Computed values

cubic AuPbBi (F-43m)
functional: TM
remark: doubtful: it includes the strain energy of another functional's geometry
energy of formation: 0.00 eV/atom

Ru3Ge4 (R-3m)
functional: SevenNet-l3i5 (machine-learned potential)
energy of formation: -0.09 eV/atom

trigonal Ti3PO2 (P-3m1)
functional: PBEsol
volume: 11.2 Å³/atom

monoclinic Pt2Cu3Au3 (P2/m)
functional: AM05+SOC
density of states within about 0.2 eV of the Fermi level: 0.423 states/eV per atom